DFT results

compound & space group & case & lab value & method & remark & result \\
\hline
trigonal NiMo$_4$Cr & No. 156 & cell parameters taken from WMo$_4$Ni & - & PBEsol & - & density of states within about 0.2 eV of the Fermi level 1.207 states/eV per atom; spin polarisation near the Fermi level -4.45 %; largest spin moment on one atom 0.773 μB \\
MnCo2Ga3 & P4/mmm & - & - & BEEF-vdW & - & magnetic moment 0.39 μB/atom \\
trigonal Zn$_8$NbMn$_3$ & No. 156 & under an applied pressure of 5 GPa & - & r²SCAN & - & density of states within about 0.4 eV of the Fermi level 0.441 states/eV per atom; spin polarisation near the Fermi level -21.04 %; largest spin moment on one atom 3.955 μB \\
triclinic C$_6$F$_8$O$_4$ & No. 2 & - & - & HSE06+D3(BJ) & - & calculated smallest direct gap 4.580 eV \\
tetragonal silver indium telluride & No. 122 & under an applied pressure of 1 GPa & AgInTe2 (I-42d) at ambient pressure: smallest direct gap = 1.12 eV (300 K, absorption) & HSE12 & - & calculated smallest direct gap 1.308 eV \\
FeZrF6 & Fm-3m & - & - & HSE06 & - & magnetic moment 0.50 μB/atom \\
trigonal ordered Zr$_{0.2}$Ti$_{0.8}$Se$_2$ & No. 164 & - & - & rVV10 & - & formation energy -1.12 eV/atom \\
trigonal CrCuRb$_2$Cl$_6$ & No. 164 & uud state & - & LDA (VWN)+U & - & magnetic moment 0.10 μB/atom \\
rhombohedral In$_7$P$_2$AsSb$_4$ & No. 160 & - & - & LDA & doubtful: it includes the strain energy of another functional's geometry & formation energy -0.09 eV/atom \\
cubic CuCoNiW & No. 216 & - & - & LDA & doubtful & magnetic moment 0.00 μB/atom \\
cubic GaKFr$_2$Cl$_6$ & No. 225 & - & - & AK13 & - & extinction coefficient at 193 nm 0.000; long-wavelength refractive index (mean over directions) 1.549; birefringence (extraordinary less ordinary index) 0.000 \\
hexagonal CdCaOS & No. 186 & +0.5% strain applied along the [0001] axis & - & r²SCAN & - & volume 19.7 Å³/atom \\